When the (110) surface of Mg3La4Ge in P4/mmm (8.3 Å film) is calculated with HSE06, the density of states within about 0.2 eV of the Fermi level is 0.755 states/eV per atom.
We ran SOGGA on the (11$\bar{2}$0) surface of La$_{3}$GeS$_{2}$ in P$\bar{3}$m1, #164 (6.4 Å film) and found that its density of states within about 0.2 eV of the Fermi level is 0.887 states/eV per atom.
We ran HISS+SOC on the (100) surface of HfNiGe2 in P4/nmm (5.7 Å film) and found that its density of states within about 0.2 eV of the Fermi level is 0.414 states/eV per atom.
When the (001) surface of Mo$_{2}$V in P2$_{1}$/m, #11 (14.9 Å film) is calculated with r2SCAN, the density of states within about 0.2 eV of the Fermi level is 0.654 states/eV per atom.
When the (010) surface of Ga$_{2}$PdBa$_{2}$ in C2/m, #12 (8.6 Å film) is calculated with LDA, the density of states within about 0.2 eV of the Fermi level is 0.830 states/eV per atom.
When the (0001) surface of Zn$_{4}$Cu$_{2}$Mg in R$\bar{3}$m, #166 (18.5 Å film) is calculated with HSE06, the density of states within about 0.2 eV of the Fermi level is 0.229 states/eV per atom.
When the (001) surface of Rh$_{2}$MgSi in Cmcm, #63 (17.5 Å film) is calculated with PBEsol, the density of states within about 0.2 eV of the Fermi level is 0.475 states/eV per atom.
When a slab model of the (10$\bar{1}$0) surface of V$_{2}$Nb$_{4}$C$_{3}$ (about 9 Å thick ({11-20} on the underlying hexagonal axes), with Ta for the outermost Nb) is calculated with PBEsol, the density of states within about 0.2 eV of the Fermi level is 0.642 states/eV per atom, the spin polarisation near the Fermi level is 17.85 % and the largest spin moment on one atom is 0.314 μB.
When Mn$_{2}$TaHf in P4/mmm, #123 is calculated with r2SCAN, the density of states within about 0.2 eV of the Fermi level is 0.588 states/eV per atom, the mean Fermi velocity is 4.634 10⁵ m/s, the spin polarisation near the Fermi level is -50.81 % and the largest spin moment on one atom is 0.477 μB.
When a (010) film of La3Bi7 (about 13 Å thick, with Sb for the outermost Bi) is calculated with r2SCAN, the density of states within about 0.2 eV of the Fermi level is 0.499 states/eV per atom.
We ran r2SCAN on a (110) film of La2Sc (about 10 Å thick, with Y for the outermost La) and found that its density of states within about 0.2 eV of the Fermi level is 2.008 states/eV per atom.
We ran HSE06 on the (110) surface of Ti4RuAg in P4/mmm (8.5 Å film) and found that its density of states within about 0.2 eV of the Fermi level is 0.593 states/eV per atom.
When Al$_{5}$Co$_{3}$Ru$_{2}$ in P4/mmm, #123 is calculated with HSEsol, the density of states within about 0.2 eV of the Fermi level is 0.249 states/eV per atom.
When the (100) surface of Ca5Ag in C2/m (12.1 Å film) is calculated with vdW-DF2 (remark: doubtful), the density of states within about 0.2 eV of the Fermi level is 1.060 states/eV per atom.
We ran r²SCAN+SOC on the (010) surface of Mo$_{2}$W$_{2}$Ta$_{3}$ in P$\bar{1}$, #2 (11.9 Å film) and found that its density of states within about 0.2 eV of the Fermi level is 0.707 states/eV per atom.
When a slab model of the (10$\bar{1}$0) surface of Nb$_{6}$CN$_{2}$ (about 9 Å thick (on the ordered crystal's own axes)) is calculated with optPBE-vdW, the density of states within about 0.2 eV of the Fermi level is 0.720 states/eV per atom.
When a slab model of the (10$\bar{1}$0) surface of AlInPt$_{4}$Y$_{2}$ (about 8 Å thick, with Ag for the outermost Pt) is calculated with r2SCAN, the density of states within about 0.2 eV of the Fermi level is 0.535 states/eV per atom.
We ran r²SCAN+D3(BJ) on the (110) surface of AlAu$_{2}$Sc in Fm$\bar{3}$m, #225 (6.9 Å film) (remark: doubtful) and found that its density of states within about 0.2 eV of the Fermi level is 0.486 states/eV per atom.
When a sheet of La2SeSTe4 in Amm2 (2-layer stack) is calculated with LDA, the density of states within about 0.2 eV of the Fermi level is 0.183 states/eV per atom.
We ran HSE06 on the (10$\bar{1}$0) surface of CoNbP in P$\bar{6}$2m, #189 (10.4 Å film) and found that its density of states within about 0.2 eV of the Fermi level is 0.549 states/eV per atom.
We ran r²SCAN+SOC on the (110) surface of InZnScMg in F$\bar{4}$3m, #216 (16.8 Å film) and found that its density of states within about 0.2 eV of the Fermi level is 0.412 states/eV per atom.
We ran HSE06 on the (11-20) surface of hcp Sn in P63/mmc (11.8 Å film) (remark: doubtful) and found that its density of states within about 0.2 eV of the Fermi level is 0.501 states/eV per atom.
When the (100) surface of Ti$_{2}$HfSi$_{2}$ in P4/mbm, #127 (6.9 Å film) is calculated with HSE06, the density of states within about 0.2 eV of the Fermi level is 0.823 states/eV per atom.
We ran LDA on Y$_{4}$N$_{3}$ in R$\bar{3}$m, #166 and found that its density of states within about 0.2 eV of the Fermi level is 0.224 states/eV per atom.